Calculated properties

## In$_3$BN$_2$P$_2$ [P$\bar{4}$m2], -1.5% biaxial strain in the (001) plane
DFT (r2SCAN) results
DOS near E$_F$ (about ±0.2 eV): 0.115 states/eV per atom
strain energy per atom: 3.939 meV/atom
mean in-plane stress (negative in compression): -2.501 GPa

## AlNiMn [P4/nmm]
hybrid DFT (HSE06) results
c$_{33}$: 264.1 GPa
c$_{44}$: 135.5 GPa
isotropic Poisson ratio (VRH): 0.280
longitudinal sound velocity v$_l$ (polycrystalline): 6.851 km s⁻¹
polycrystalline shear wave velocity: 3.785 km s⁻¹
elastic-constant Debye temperature T$_D$: 559.2 K

## Sc$_6$N$_3$S$_2$O [C2/m]
DFT (PBEsol) results
DOS near E$_F$ (about ±0.4 eV): 0.294 states/eV per atom

## MnNaSe$_2$ [I$\bar{4}$m2]
PET-OMat-S (machine-learned potential) results
arithmetic mean of the Voigt and Reuss shear moduli: 5.62 GPa
modulus of elasticity (Hill average): 15.95 GPa
c$_{11}$: 51.43 GPa
c$_{12}$: 19.09 GPa
c$_{13}$: 27.27 GPa
c$_{33}$: 43.33 GPa

## Hg2Zn2S3Se [R3m]
DFT (r2SCAN) results
remark: without LO-TO splitting
highest phonon wavenumber at q = 0 (without LO–TO splitting): 322 cm^-1

## InSr$_3$O [Pm$\bar{3}$m]
DFT (PBEsol) results
ρ(300 K): 89 μΩ-cm

## In$_4$TeN$_3$ [Pm$\bar{3}$m]
PET-OMAD-S (machine-learned potential) results
bulk modulus B: 90 GPa

## Ga$_3$V$_2$Nb [C2/m]
DFT-LDA results
volume: 14 Å3/atom

## MoZrSe$_2$Te$_2$ [P3m1]
r2SCAN+rVV10 results
DOS near E$_F$ (about ±0.2 eV): 0.326 states/eV per atom

## TaCu$_3$S$_3$Se [R3m]
DFT (PBEsol) results
total (electronic + ionic) dielectric constant: 7

## In$_2$GeTe [I$\bar{4}$2d], +1.6% biaxial strain in the (001) plane, other dimensions held
DFT (PBEsol) results
lowest ω$_{opt}$(Γ) (< 0 if imaginary): 40.39 cm^-1

## Au$_4$Si [I$\bar{4}$2m], -3% uniaxial strain along [110]
hybrid DFT (HSE06) results
calculated VBM–CBM gap: 0.0 eV

## ordered RhCd$_{0.5}$Hg$_{1.5}$ [Cmmm], +3% uniaxial strain along [010], other dimensions held
DFT (PBEsol) results
lowest ω$_{opt}$(Γ) (< 0 if imaginary): 55.03 cm^-1

## Nb$_5$TiC$_3$ [R3]
DFT (r2SCAN) results
formation energy: -0.6 eV/atom

## ordered Cd$_{0.5}$Hg$_{0.5}$S [C2], +1.2% biaxial strain in the (010) plane
PET-MAD-S 1.6 (machine-learned potential) results
strain energy per atom: 1.471 meV/atom
mean in-plane stress (negative in compression): 0.851 GPa

## SrMn2Sb2 [P-3m1], +1% biaxial strain in the (0001) plane
PBEsol+DMFT results
remark: not the ground state
largest long-lived d-shell local moment in the paramagnetic state: 3.719 μB
largest instantaneous d-shell moment m$_{inst}$: 3.834 μB

## NaPt2S3 [R-3m]
r2SCAN+SOC results
orientationally averaged effective hole mass (harmonic average): 1.157 mₑ

## Hg2Ag3 [C2/m]
vdW-DF-cx results
volume: 18 Å3/atom

## GaRh$_2$V [Fm$\bar{3}$m]
DFT (PBEsol) results
remark: doubtful: the cell is unstable against strain in DFT
c$_{11}$: 179.8 GPa
c$_{12}$: 252.0 GPa
c$_{44}$: 91.44 GPa

## Al6P3As2Sb [P3m1]
DFT-LDA results
calculated minimum direct band gap: 0.460 eV

## GaRbH$_4$ [F$\bar{4}$3m], -0.5% biaxial strain in the (111) plane
SevenNet-l3i5+D3(BJ) (machine-learned potential) results
volume: 17 Å3/atom

## ordered Cd$_{0.75}$Hg$_{0.25}$Se [R3m], on the lattice of Cd3HgS4
DFT (PBEsol) results
calculated minimum direct band gap: 0.158 eV

## RuNi2Cu [P-6m2], -1.5% uniaxial strain along [1-100]
MACE-MPA-0 (machine-learned potential) results
strain energy per atom: 1.915 meV/atom
uniaxial stress (tension positive): -3.385 GPa

## TiCa$_2$O$_4$ [I4/mmm], on the lattice of Ca2SiO4
DFT-LDA results
calculated VBM–CBM gap: 2.3 eV